r²SCAN+D3(BJ)-ATM run on monoclinic Bi₃SbO₂Se₄ (Cm, No. 8) (remark: doubtful: it includes the strain energy of another functional's geometry) finished: energy of formation = -0.67 eV per atom
hybrid DFT (HSE06) run on rhombohedral BaCaCuGe (R3m, No. 160) finished: energy of formation = -0.38 eV per atom
PET-OMAD-S (machine-learned potential) run on CsRbAuBi (Ama2) finished: energy of formation = -0.39 eV per atom
optB86b-vdW run on cubic GaNbO₄ (gallium orthoniobate) (F4̄3m, No. 216) finished: energy of formation = -2.37 eV per atom
DFT (LDA) run on rhombohedral Sr₂PtZn (R3m, No. 160) finished: energy of formation = -0.58 eV per atom
SevenNet-l3i5 (machine-learned potential) run on tetragonal Ta₂WNi (P4/mmm, No. 123) finished: energy of formation = -0.20 eV per atom
MACE-MPA-0 (machine-learned potential) run on tetragonal germanium disulphide (I4̄2d, No. 122) (remark: doubtful: it includes the strain energy of another functional's geometry) finished: energy of formation = -0.31 eV per atom [expt.: GeS2 (phase not stated): formation enthalpy -125.4 kJ/mol (298 K)]
DFT (r2SCAN) run on rhombohedral Cu₃VSSe₃ (R3m, No. 160) finished: energy of formation = -0.62 eV per atom
mBEEF run on Cs2Li2Cd2Se3S (C2) (remark: doubtful: it includes the strain energy of another functional's geometry) finished: energy of formation = -1.20 eV per atom
PET-MAD-S 1.6 (machine-learned potential) run on trigonal Hf₄Ga₂CN (P3̄m1, No. 164) finished: energy of formation = -1.04 eV per atom
DFT (r2SCAN) run on cubic SnCuGe (F4̄3m, No. 216) finished: energy of formation = 0.17 eV per atom
DFT (PBEsol) run on monoclinic Na₂In₂SeTe₃ (C2, No. 5) finished: energy of formation = -0.59 eV per atom
SOGGA run on tetragonal ZrSc₇As₄ (I4̄2m, No. 121) finished: energy of formation = -1.02 eV per atom
rSCAN run on orthorhombic ordered Mg₀.₅Hg₀.₅Te (Pmn2₁, No. 31) finished: energy of formation = -0.61 eV per atom
DFT (PBEsol) run on Cr2Ta2C3 (C2/m) finished: energy of formation = -0.48 eV per atom
vdW-DF-C09 run on orthorhombic ordered Sn₀.₅Ge₀.₂₅Si₀.₂₅ (I2₁2₁2₁, No. 24) (remark: doubtful: it includes the strain energy of another functional's geometry) finished: energy of formation = 0.08 eV per atom
OFR2 run on tetragonal NiAgIn₄ (P4/mmm, No. 123) finished: energy of formation = -0.13 eV per atom
DFT (PBEsol) run on orthorhombic Sr₂PdPtGe₆ (Amm2, No. 38) finished: energy of formation = -0.64 eV per atom
MACE-MPA-0 (machine-learned potential) run on monoclinic In₃GaAsSb₃ (Pm, No. 6) finished: energy of formation = -0.14 eV per atom
DFT (PBEsol) run on orthorhombic Ba₂Hg₃Ga (Pmm2, No. 25) finished: energy of formation = -0.53 eV per atom
r²SCAN+D3(BJ) run on monoclinic Zr₄P₂Se₃S (Pm, No. 6) finished: energy of formation = -1.62 eV per atom
DFT (PBEsol) run on trigonal MgTlAsCl₆ (P312, No. 149) finished: energy of formation = -1.18 eV per atom
DFT (LDA) run on tetragonal ordered Ir₂Ge₀.₅Si₀.₅ (P4mm, No. 99) finished: energy of formation = -0.06 eV per atom
DFT (r2SCAN) run on orthorhombic Zr₂ZnAl (Cmmm, No. 65) finished: energy of formation = -0.39 eV per atom